Calculated properties

Q: What does TASK give for C_O with added H near the a-HfO2/a-InGaZnO4 interface (0.9 Å into the amorphous InGaZnO4 from interface 1) (remark: one site in one model; a metastable level in HSE06; includes a wider rearrangement of the stack; an unsure charge correction; the same calculation in HSE06 missed its lab check)?
A: The (+4/+3) charge transition level above the a-InGaZnO4 VBM is 1.45 eV.

Task: estimate the PBE0-D3(BJ)/SMD//B3LYP-D4 result for the aqueous cleavage of the Si-O bond of SiF3-OSi(OH)3 (a cluster model of SiO2) by H3PO4 (6 further explicit waters, etchant at 1 mol/L, an alternative to the lowest path found, associative path) (remark: this method missed its lab check).
Answer: maximum Gibbs energy rise from the reactants or any minimum to a later transition state at 25 °C 52.1 kJ mol⁻¹

Q: What does HSE06 ΔSCF on r²SCAN geometries give for a Ga atom (neighbours O at 1.81, 1.84, 1.85 and 1.89 Å; nearest metal Ga at 2.91 Å) in In-Ga-O in the amorphous phase (In:Ga at. ratio 1:2) (defect-free, quenched sample 4) (remark: not checked against measurements; a learned potential made the glass)?
A: The ΔEB(Ga 2p) with respect to the pristine-film Ga average is -0.24 eV.

Task: estimate the r²SCAN ΔSCF on HSE06 geometries result for an In atom (bonded to 5 O at 2.01 to 2.15 Å; 3.8 Å from the defect's centre; 4.8 Å into the amorphous InGaZnO4 from the interface) at interstitial O (charge 0; 3.2 Å into the amorphous InGaZnO4 from the interface) in a stack of a-SiO2/a-InGaZnO4 stack (remark: atoms' shifts narrowly missed their lab check; one small model of the interface; includes a wider rearrangement of the stack).
Answer: defect-induced shift in the In 3d binding energy of the same atom -0.02 eV

Task: estimate the r²SCAN+rVV10//rev-vdW-DF2 result for CNH(ads) → CN(ads) + H(ads) on NiSi(111) with mixed Ni/Si termination (remark: not checked against measurements).
Answer: energy of reaction with all species adsorbed separately -0.31 eV

Task: estimate the r²SCAN result for Pb_Al in monoclinic ordered Ga0.125Al0.875N [No. 8] (an ordered alloy, on the 2a site with 4 N neighbours at a mean 1.90 Å).
Answer: Bader charge on Pb for defect charge state q = +1 1.62 e, Bader charge on Pb for defect charge state q = 0 1.23 e and Bader charge on Pb for defect charge state q = -1 0.95 e

Task: estimate the r²SCAN result for grain boundary diffusion of Nb along the Σ5 (210)[001] symmetric tilt grain boundary in fcc Ir (remark: this method missed its lab check).
Answer: activation energy Q for diffusion parallel to [001], incl. any defect formation 2.98 eV

Task: estimate the transition-state theory with Eckart tunneling on CCSD(T)//ωB97X-D3(BJ) result for the homogeneous gas-phase protolytic reaction between SiH2I2 and HBr producing SiHBrI2 and H2 (remark: the same calculation in ωB97M-V missed its lab check on rates; its basis overbinds saddles with such heavy atoms, so the barrier is probably too low).
Answer: log10 of the high-pressure-limit rate constant (cm³ molecule⁻¹ s⁻¹) at 100 °C -35.4, log10 of the high-pressure-limit rate constant (cm³ molecule⁻¹ s⁻¹) at 200 °C -30.7, log10 of the high-pressure-limit rate constant (cm³ molecule⁻¹ s⁻¹) at 300 °C -27.5 and log10 of the high-pressure-limit rate constant (cm³ molecule⁻¹ s⁻¹) at 400 °C -25.3